{"formula": "HfO2 in the amorphous state", "case": "one Ne atom, at one cell's lowest site, centred 2.29 Å from the nearest atom of the undisturbed glass, closest contact Ne to O 2.43 Å, at rest", "xc": "r2SCAN+rVV10", "remark": "a learned potential made the glass", "Ne Bader charge [e]": -0.05, "max. glass-atom displacement [Å]": 0.16, "deformation energy of the glass [eV]": 0.09}
{"formula": "sp²-bonded a-BN", "case": "one Ne atom, at one cell's bottleneck, in a ring of 7 B and 7 N atoms, centred 2.01 Å from the nearest atom of the undisturbed glass, closest contact Ne to N 2.27 Å, at the transition state", "xc": "r2SCAN+rVV10", "remark": "the glass is a bond-switching model", "Ne Bader charge [e]": -0.06, "max. glass-atom displacement [Å]": 0.31, "deformation energy of the glass [eV]": 0.67}
{"formula": "B- and P-doped silica glass with B:P:Si = 3:2:14 (simulated as Si28B6P4O75)", "case": "one Ne atom, at one cell's bottleneck, in a ring of 4 Si, 1 B, 2 P and 7 O atoms, centred 2.02 Å from the nearest atom of the undisturbed glass, closest contact Ne to O 2.41 Å, at the transition state", "xc": "r2SCAN+rVV10", "remark": "the glass is a bond-switching model; the top is approximate, as no saddle converged", "Ne Bader charge [e]": -0.03, "max. glass-atom displacement [Å]": 0.44, "deformation energy of the glass [eV]": 0.27}
{"formula": "HfSiO4 in the amorphous state", "case": "one Ne atom, at one cell's lowest site, centred 2.74 Å from the nearest atom of the undisturbed glass, closest contact Ne to O 2.75 Å, at rest", "xc": "r2SCAN+rVV10", "remark": "a learned potential made the glass", "Ne Bader charge [e]": -0.02, "max. glass-atom displacement [Å]": 0.02, "deformation energy of the glass [eV]": 0.00}
{"formula": "amorphous SiO2 of low density", "case": "one Ne atom, at one cell's lowest site, centred 3.05 Å from the nearest atom of the undisturbed glass, closest contact Ne to O 3.06 Å, at rest", "xc": "r2SCAN+rVV10", "remark": "the glass is a bond-switching model", "Ne Bader charge [e]": -0.01, "max. glass-atom displacement [Å]": 0.01, "deformation energy of the glass [eV]": 0.00}
{"formula": "organosilica glass (SiCOH) with equimolar CH3 and Si (model composition Si22C22O33H66)", "case": "one Ne atom, at one cell's bottleneck, centred 1.57 Å from the nearest atom of the undisturbed glass, closest contact Ne to H 2.44 Å, at the transition state", "xc": "r2SCAN+rVV10", "remark": "the glass is a bond-switching model; what the saddle joins is unconfirmed; the barrier is only a lower bound for its path; one of the path's saddles is unconfirmed, so the barrier may be too low", "Ne Bader charge [e]": -0.02, "max. glass-atom displacement [Å]": 1.04, "deformation energy of the glass [eV]": 0.20}
{"formula": "hydrogenated amorphous silicon, with 10% H (modelled as H12Si108)", "case": "one Ne atom, at one cell's bottleneck, in a ring of 8 Si atoms, centred 1.15 Å from the nearest atom of the undisturbed glass, closest contact Ne to H 2.02 Å, at the transition state", "xc": "r2SCAN+rVV10", "remark": "a learned potential made the glass; the top is approximate, as no saddle converged", "Ne Bader charge [e]": -0.11, "max. glass-atom displacement [Å]": 0.89, "deformation energy of the glass [eV]": 0.73}
{"formula": "a-C:H with 36 at.% H (modeled as C96H54)", "case": "one Ne atom, at one cell's bottleneck, in a ring of 26 C atoms, centred 1.43 Å from the nearest atom of the undisturbed glass, closest contact Ne to H 1.92 Å, at the transition state", "xc": "r2SCAN+rVV10", "remark": "the glass is a bond-switching model", "Ne Bader charge [e]": -0.05, "max. glass-atom displacement [Å]": 0.60, "deformation energy of the glass [eV]": 0.24}
{"formula": "non-crystalline silicon oxycarbide containing 9 atom % C but no H (simulation cell Si42C10O64)", "case": "one Ne atom, at one cell's lowest site, centred 3 Å from the nearest atom of the undisturbed glass, closest contact Ne to O 3.01 Å, at rest", "xc": "r2SCAN+rVV10", "remark": "the glass is a bond-switching model", "Ne Bader charge [e]": -0.01, "max. glass-atom displacement [Å]": 0.01, "deformation energy of the glass [eV]": 0.00}
{"formula": "non-crystalline SiCN hydrogenated to 39 at.% H (cell formula Si36N22C28H54)", "case": "one Ne atom, at one cell's lowest site, centred 2.41 Å from the nearest atom of the undisturbed glass, closest contact Ne to H 2.54 Å, at rest", "xc": "r2SCAN+rVV10", "remark": "the glass is a bond-switching model", "Ne Bader charge [e]": -0.02, "max. glass-atom displacement [Å]": 0.20, "deformation energy of the glass [eV]": 0.01}
{"formula": "Si32C16O48H32 supercell representing OSG (SiCOH) with one CH2 bridge per three oxygen bridges", "case": "one Ne atom, at one cell's lowest site, centred 2.75 Å from the nearest atom of the undisturbed glass, closest contact Ne to H 2.76 Å, at rest", "xc": "r2SCAN+rVV10", "remark": "the glass is a bond-switching model", "Ne Bader charge [e]": -0.01, "max. glass-atom displacement [Å]": 0.02, "deformation energy of the glass [eV]": 0.00}
{"formula": "Al2O3 in the amorphous state", "case": "one Ne atom, at one cell's lowest site, centred 2.51 Å from the nearest atom of the undisturbed glass, closest contact Ne to O 2.60 Å, at rest", "xc": "r2SCAN+rVV10", "remark": "a learned potential made the glass", "Ne Bader charge [e]": -0.05, "max. glass-atom displacement [Å]": 0.09, "deformation energy of the glass [eV]": 0.02}
{"formula": "amorphous SiOCN with 11% H (modelled as Si40O40N18C10H14)", "case": "one Ne atom, at one cell's lowest site, centred 2.57 Å from the nearest atom of the undisturbed glass, closest contact Ne to H 2.57 Å, at rest", "xc": "r2SCAN+rVV10", "remark": "the glass is a bond-switching model", "Ne Bader charge [e]": -0.02, "max. glass-atom displacement [Å]": 0.02, "deformation energy of the glass [eV]": 0.00}
{"formula": "Si4O5N2 in the amorphous state", "case": "one Ne atom, at one cell's lowest site, centred 2.85 Å from the nearest atom of the undisturbed glass, closest contact Ne to O 2.87 Å, at rest", "xc": "r2SCAN+rVV10", "remark": "a learned potential made the glass", "Ne Bader charge [e]": -0.02, "max. glass-atom displacement [Å]": 0.02, "deformation energy of the glass [eV]": 0.00}